According to GFN1-xTB (tight binding), a nanosheet of Se2 W1 has a theoretical smallest direct gap of 2.041 eV.

According to MS2, W5MoN6 [P-6m2] (at 20 GPa) has an average DOS within approximately ±0.4 eV of the Fermi level of 0.476 states/eV per atom.

At the GGA-PBE level, Ge1 N2 O1 Si1 [Cc, monoclinic] shows a m_e* of 0.42 m₀.

At the DFT-LDA level, Cd3 Pt3 Sn1 Zn1 [Pmm2, orthorhombic] shows an average DOS within approximately ±0.2 eV of the Fermi level of 0.349 states/eV per atom.

At the PET-OMAD-S (machine-learned potential) level, h-TiAl2 (ε_[010] = +2%, uniaxial) shows a minimum optical phonon frequency ω_min at the Γ point (imaginary modes negative) of 206.8 cm-1.

At the RPBE level, La4 O9 Y2 [C2/m, monoclinic] (remark: doubtful) shows a directional harmonic mean hole mass ⟨1/m_h*⟩⁻¹ of 2.012 m₀.

According to GGA-PBEsol, Ba1 Ca1 Fe1 H6 [F-43m, cubic] has a theoretical bandgap energy of 1.12 eV.

At the GGA-PBE level, RuNiAl3 [I4mm] (+2% biaxial strain in the (110) plane, other dimensions held) shows an average DOS within approximately ±0.2 eV of the Fermi level of 0.319 states/eV per atom, an E(ε) − E(0) of 11.52 meV/atom and a half-trace of the in-plane stress tensor (compression negative) of 6.659 GPa.